PBE+D3(BJ) gives the (110) surface of Sn2S3Se (space group Imm2) (5.2 Å film) a theoretical E_g (direct) of 1.273 eV.

HSE06@PBE gives Sr₂ZrSnO₆ (space group I4/m) a theoretical E_g (direct) of 5.697 eV.

HSE06@PBE gives scheelite-type ZrGeO₄(001) surface (film 7.9 angstroms in thickness) a theoretical E_g (direct) of 5.973 eV.

HSE06 gives Sb2O2BrI (space group P4mm) a theoretical E_g (direct) of 2.354 eV.

Experiment gives bulk AlAs (F-43m) a smallest direct gap of 3.01 eV (300 K). HSE06@PBE predicts that B3 AlAs(110) surface (film 12.0 angstroms in thickness) has a theoretical E_g (direct) of 2.283 eV.

In experiments on bulk SiC (3C, F-43m), the smallest direct gap is 6.0 eV (298 K). GLLB-SC gives the (10-10) surface of 2H-SiC (space group P63mc) (5.3 Å film, hydrogen-capped) a theoretical E_g (direct) of 5.544 eV.

HSE06@PBE predicts that Ga₃PAs₂ (space group Pmn2₁) has a theoretical E_g (direct) of 1.716 eV.

PBE gives the (010) surface of In3PAsSb (space group Imm2) (8.7 Å film) a theoretical E_g (direct) of 0.708 eV.

HSE06@PBE gives a (110) film of InN (about 11 Å thick) a theoretical E_g (direct) of 0.921 eV.

r2SCAN gives Lu₂YN₃(010) surface (space group Immm) (film 7.2 angstroms in thickness) a theoretical E_g (direct) of 0.564 eV.

HSE06@PBE predicts that ordered Ge₀.₅Si₀.₅O₂ (space group P2₁/c) has a theoretical E_g (direct) of 4.964 eV.

HSE06@PBE predicts that a sheet of HfSSe (space group P3m1) (4-layer) has a theoretical E_g (direct) of 2.499 eV.